compound & space group & case & theory & remark & result \\
\hline
Au3GaAl2 & P21/m & - & r2SCAN meta-GGA & - & lattice constant a 6.273 Å; lattice constant b 3.469 Å; lattice constant c 9.683 Å \\
cubic KSrRhH$_{6}$(110) slab & F$\bar{4}$3m & 8.1 Å film & r2SCAN meta-GGA & - & electron affinity 1.91 eV \\
CaPS3 & - & Ge substituting for P in a sheet, 1 in 6 & HSE06 hybrid DFT & doubtful: the cell's symmetry or starting geometry may have kept it from a lower structure & electron affinity 6.16 eV \\
tetragonal YRuSi & P4/nmm & - & DFT-LDA & - & density of states within about 0.4 eV of the Fermi level 0.652 states/eV per atom \\
orthorhombic Co$_{3}$Ni$_{5}$ & Cmmm & Al-on-Ni substitution (site 3 of 3), 1 in 20 & DFT (PBEsol) & - & substitution energy -1.04 eV \\
tetragonal ScPt$_{2}$Si$_{2}$(100) slab & P4/nmm & 7.7 Å film & HSE06 hybrid DFT & doubtful: it includes the strain energy of another functional's geometry & surface energy 1.68 J/m² \\
monoclinic AgNCO & P2$_{1}$/m & As-on-O substitution, 1 in 8 & HSE06+D3(BJ) & doubtful: it includes the strain energy of another functional's geometry & substitution energy 2.01 eV \\
Sr2MgAu & P4/mmm & (110) surface, 8.1 Å film & DFT (PBEsol) & - & calculated band gap 0.00 eV \\